First-principles data

Calculations on As$_{4}$Ni$_{3}$PdZr$_{3}$ in Pm, monoclinic with r2SCAN yield a zirconium 4d density of states at the Fermi energy per eV per zirconium atom of 0.24, a nickel 3d density of states at the Fermi energy per eV per nickel atom of 0.19, a palladium 4d density of states at the Fermi energy per eV per palladium atom of 0.075, an arsenic 4s density of states at the Fermi energy per eV per arsenic atom of 0.005 and an arsenic 4p density of states at the Fermi energy per eV per arsenic atom of 0.070. With r2SCAN, we obtain for Ca2Ir2Ge2B in C2/m a calcium 3d density of states at the Fermi energy per eV per calcium atom of 0.21, an iridium 5d density of states at the Fermi energy per eV per iridium atom of 0.26, a germanium 4s density of states at the Fermi energy per eV per germanium atom of 0.026, a germanium 4p density of states at the Fermi energy per eV per germanium atom of 0.19 and a boron 2p density of states at the Fermi energy per eV per boron atom of 0.13. Calculations on YScNb2Ge2 in P4mm with r2SCAN yield an yttrium 4d density of states at the Fermi energy per eV per yttrium atom of 0.45, a scandium 3d density of states at the Fermi energy per eV per scandium atom of 0.50, a niobium 4d density of states at the Fermi energy per eV per niobium atom of 0.46, a germanium 4s density of states at the Fermi energy per eV per germanium atom of 0.006 and a germanium 4p density of states at the Fermi energy per eV per germanium atom of 0.074. With r2SCAN, we obtain for BaHf$_{2}$N$_{3}$ in Immm, orthorhombic a barium 5d density of states at the Fermi energy per eV per barium atom of 0.44, a hafnium 5d density of states at the Fermi energy per eV per hafnium atom of 0.46 and a nitrogen 2p density of states at the Fermi energy per eV per nitrogen atom of 0.051. Calculations on Ag$_{2}$AuZn$_{6}$ in C2/m, monoclinic with r2SCAN yield a silver 4d density of states at the Fermi energy per eV per silver atom of 0.033, a gold 5d density of states at the Fermi energy per eV per gold atom of 0.054 and a zinc 3d density of states at the Fermi energy per eV per zinc atom of 0.005. With r2SCAN, we obtain for Co$_{2}$Mg$_{2}$Y$_{7}$ in Imm2, orthorhombic an yttrium 4d density of states at the Fermi energy per eV per yttrium atom of 0.83 and a cobalt 3d density of states at the Fermi energy per eV per cobalt atom of 0.25. With r2SCAN, we obtain for ScPdSn in P-62m a scandium 3d density of states at the Fermi energy per eV per scandium atom of 0.84, a palladium 4d density of states at the Fermi energy per eV per palladium atom of 0.35, a tin 5s density of states at the Fermi energy per eV per tin atom of 0.021 and a tin 5p density of states at the Fermi energy per eV per tin atom of 0.45. Calculations on In$_{2}$Pd$_{4}$Y$_{3}$ in C2/m, monoclinic with r2SCAN yield an yttrium 4d density of states at the Fermi energy per eV per yttrium atom of 0.79, a palladium 4d density of states at the Fermi energy per eV per palladium atom of 0.21, an indium 5s density of states at the Fermi energy per eV per indium atom of 0.032 and an indium 5p density of states at the Fermi energy per eV per indium atom of 0.63. With r2SCAN, we obtain for Ti5NbSn2 in P-4m2 a titanium 3d density of states at the Fermi energy per eV per titanium atom of 1.09, a niobium 4d density of states at the Fermi energy per eV per niobium atom of 0.84, a tin 5s density of states at the Fermi energy per eV per tin atom of 0.014 and a tin 5p density of states at the Fermi energy per eV per tin atom of 0.21. Calculations on Ag$_{7}$Ba$_{2}$Zn in P-4m2, tetragonal with r2SCAN yield a barium 5d density of states at the Fermi energy per eV per barium atom of 0.59, a silver 4d density of states at the Fermi energy per eV per silver atom of 0.029 and a zinc 3d density of states at the Fermi energy per eV per zinc atom of 0.004. With r2SCAN, we obtain for Mo$_{3}$Sc in Immm, orthorhombic a scandium 3d density of states at the Fermi energy per eV per scandium atom of 0.64 and a molybdenum 4d density of states at the Fermi energy per eV per molybdenum atom of 0.89. Calculations on Ag$_{2}$Pd$_{5}$Sc in I4/mmm, tetragonal with r2SCAN yield a scandium 3d density of states at the Fermi energy per eV per scandium atom of 0.30, a palladium 4d density of states at the Fermi energy per eV per palladium atom of 0.35 and a silver 4d density of states at the Fermi energy per eV per silver atom of 0.055. Calculations on CGa$_{6}$Nb$_{10}$ in P-31m, trigonal with r2SCAN yield a niobium 4d density of states at the Fermi energy per eV per niobium atom of 0.87, a gallium 4s density of states at the Fermi energy per eV per gallium atom of 0.021, a gallium 4p density of states at the Fermi energy per eV per gallium atom of 0.19 and a carbon 2p density of states at the Fermi energy per eV per carbon atom of 0.053. Calculations on CrGeIr$_{2}$ in I4/mmm, tetragonal with r2SCAN yield an iridium 5d density of states at the Fermi energy per eV per iridium atom of 0.27, a chromium 3d density of states at the Fermi energy per eV per chromium atom of 0.45, a germanium 4s density of states at the Fermi energy per eV per germanium atom of 0.006 and a germanium 4p density of states at the Fermi energy per eV per germanium atom of 0.082. Calculations on Hf$_{4}$Pd in I4/mmm, tetragonal with r2SCAN yield a hafnium 5d density of states at the Fermi energy per eV per hafnium atom of 0.84 and a palladium 4d density of states at the Fermi energy per eV per palladium atom of 0.25. Calculations on Al$_{5}$CuZr$_{2}$ in Pbam, orthorhombic with r2SCAN yield a zirconium 4d density of states at the Fermi energy per eV per zirconium atom of 0.54, a copper 3d density of states at the Fermi energy per eV per copper atom of 0.082 and an aluminum 3p density of states at the Fermi energy per eV per aluminum atom of 0.13.